the reaction C2H4* → 2 CH2* on Ir(100) was studied in optB88-vdW//rev-vdW-DF2 (remark: the same calculation in rev-vdW-DF2 missed its lab check), where its reaction barrier measured from the adsorbed reactant equals 1.21 eV and its transition-state energy relative to the gas-phase reactant equals -0.42 eV.
Within optB88-vdW//rev-vdW-DF2, the reaction H2O2* → 2 OH* on Rh(111) precovered with 2.5 Me-amd per nm² (1.57 nm² cell, Me-amd: N,N'-dimethylacetamidinate) (remark: the same calculation in rev-vdW-DF2 missed its lab check on clean surfaces' barriers) is found to have a reaction barrier measured from the adsorbed reactant of 0.05 eV and an activation energy of the reverse reaction from the separately adsorbed products of 2.77 eV.
the surface step Mo(C6H6)2* → Mo(cyclo[CCHCHCHCHCH])(C6H6)* + H* on an Mo(321) surface pre-dosed with 10.8 NH per nm² (in-plane cell area 1.67 nm²) was studied in r2SCAN+rVV10//rev-vdW-DF2 (remark: the same calculation in rev-vdW-DF2 missed its lab check on clean surfaces' barriers; an adsorbed state may be short-lived; it may split as it lands), where its reaction barrier measured from the adsorbed reactant equals 0.65 eV.